Calculated properties

With r2SCAN, we obtain for Y2Cu2GeSi in P-6m2 an interband ε2 (3 eV) of 8.0 and an interband ε2 (5 eV) of 9.6.

With r2SCAN, we obtain for Ba2Au4InSn3 in P-4m2 an interband ε2 (3 eV) of 9.9 and an interband ε2 (5 eV) of 6.3.

Calculations on AgAu5 in Amm2 with r2SCAN yield an interband ε2 (3 eV) of 7.2 and an interband ε2 (5 eV) of 4.4.

Calculations on CaRhIrAs2 in I-4m2 with r2SCAN yield an interband ε2 (0.5 eV) of 54, an interband ε2 (0.75 eV) of 36, an interband ε2 (1 eV) of 20, an interband ε2 (1.25 eV) of 14, an interband ε2 (1.5 eV) of 14 and an interband ε2 (2 eV) of 14.